Computed values

## Ta in place of one Ti atom 4.2 Å below the Si-terminated C49-TiSi2(021) surface, axes a < c < b
rev-vdW-DF2 results
remark: the real surface would probably be partly covered by its own adatoms
height of Ta above the clean surface's top atoms: -4.18 Å
displacement of Ta from the lattice site: 0.01 Å
distance from Ta to the nearest Si: 2.60 Å
Bader charge of Ta: 0.83 e
largest displacement of a host atom: 0.06 Å